Computed values

PBEsol gives a (112̄0)-oriented surface of PtNi₃ (space group R3̄m) (6.5 Å thick film) a surface formation energy of 2.4 J/m2.

r²SCAN predicts that neutral V_Cs in CsHSe (space group P1̄) (relative to the pure elements, supercell of 36 atoms) has a defect formation energy of 3.9 eV.

r²SCAN gives a (100)-oriented surface of TaNb₂Si₂ (space group P4/mbm) (10.0 Å thick film) a D(E) averaged from about 0.2 eV below to about 0.2 eV above EF of 0.535 states/eV per atom.

PBEsol predicts that FeNiRh₄S₈ (space group F4̄3m) has a mean atomic volume of 15 Å^3/atom.

r²SCAN predicts that Ti_Sn in A15 V₃Sn (25% Ti doping) has a D(E) averaged from about 0.4 eV below to about 0.4 eV above EF of 1.161 states/eV per atom.

N12-SX predicts that a (11-20) film of KZnP (ca. 8 Å thick, outermost potassium exchanged for cesium) has a VBM depth below vacuum of 3.3 eV.

r²SCAN+SOC gives Hf substituting for Ta in Ti5Ta (space group P-62m) (1 in 6) a D(E) averaged from about 0.4 eV below to about 0.4 eV above EF of 1.293 states/eV per atom.

LDA gives neutral V_Cd (next to 4 S) in ordered CdS₀.₈Se₀.₂ (space group I4̄) (relative to the pure elements, supercell of 30 atoms) (remark: doubtful: it includes the strain energy of another functional's geometry) a defect formation energy of 4.3 eV.

HSE06 predicts that a (110)-oriented surface of Ta₂VFe (space group Fm3̄m) (6.5 Å thick film) has a theoretical Eg of 0.0 eV.

PBEsol+DMFT predicts that Zr3NbO (space group Pm-3m) has a max. long-lived d moment (PM state) of 0.146 μB and a maximum short-time (τ = 0) d-shell moment of 1.784 μB.

rMS-RPBEl gives neutral V_Sc in BaSc₂HfO₆ (space group Pmc2₁) (cell size N_atoms = 40) a total magnetic moment per cell of 3 μB and a largest local magnetic moment (spin contribution) of 0.662 μB.

r²SCAN+SOC gives Au₆In₅Bi (space group R32) a formation energy per atom of -0.2 eV atom⁻¹.

vdW-DF gives HfVO₄ (space group P2₁/c) (remark: doubtful: it includes the strain energy of another functional's geometry) a formation energy per atom of -3.1 eV atom⁻¹.

r²SCAN+D3(BJ) predicts that In_Ge (4-fold site) in Sr₂MgAu₄Ge₃ (space group C222) (site fraction 1/9) has a D(E) averaged from about 0.4 eV below to about 0.4 eV above EF of 0.412 states/eV per atom.

PBEsol predicts that a (110) film of Ca₂Pd₃ (ca. 9 Å thick, outermost calcium exchanged for strontium) has a D(E) averaged from about 0.2 eV below to about 0.2 eV above EF of 0.454 states/eV per atom.

HSE06 gives a (110)-oriented surface of Hf₅Ru₄In (space group P4/mmm) (9.0 Å thick film) a workfunction of 4.4 eV.

PBEsol gives W substituting for Mo in TaMoFe4 (space group F-43m) (1 in 4) a D(E) averaged from about 0.4 eV below to about 0.4 eV above EF of 1.388 states/eV per atom, a DOS spin polarization near EF of 2.70 %, a total magnetic moment per cell of 15.18 μB and a largest local magnetic moment (spin contribution) of 1.051 μB.

HSE06 gives Mg3BePo4 (space group P-43m) a theoretical Eg of 1.8 eV.

PET-OMat-S (machine-learned potential) predicts that Cd_Al in ZrIrNiAl (space group F4̄3m) (site fraction 1/8) has a substitutional energy of 1.4 eV.

BLYP predicts that HfCrSi (space group Pnma) (remark: doubtful: it includes the strain energy of another functional's geometry) has a formation energy per atom of -0.4 eV atom⁻¹.

HSE06 predicts that Li₃CuCl₄ (space group R3m) has a mean atomic volume of 20 Å^3/atom.

PBEsol predicts that Hf_Ba (next to 2 Ag and 10 Ga) in Ba₂AgGa₃ (space group Fmmm) (site fraction 1/8) has a D(E) averaged from about 0.4 eV below to about 0.4 eV above EF of 0.520 states/eV per atom.

LDA gives a (100)-oriented surface of V₂WSi₂ (space group P4/mbm) (19.3 Å thick film) a D(E) averaged from about 0.2 eV below to about 0.2 eV above EF of 0.804 states/eV per atom.

PBEsol gives Cd_Y in YB₄ (yttrium tetraboride) (space group P4/mbm) (site fraction 1/8) a substitutional energy of 5.0 eV.